First-principles data

Ga4Bi3Sb in P-43m, cubic by optB88-vdW -> cell volume per atom 33 Å³ per atom
Ba4SeS2Te in Pmmm, orthorhombic, +0.5% [001] uniaxial strain by HSE06 -> calculated smallest direct gap 2.658 eV
ScGaAl2N4 in Cm, monoclinic by PBEsol -> formation enthalpy -1.3 eV atom⁻¹
CrB4 in Immm, +0.8% uniaxial strain along [100] by HSE06 (remark: without LO-TO splitting) -> highest-frequency Γ mode without LO–TO splitting 996 cm^-1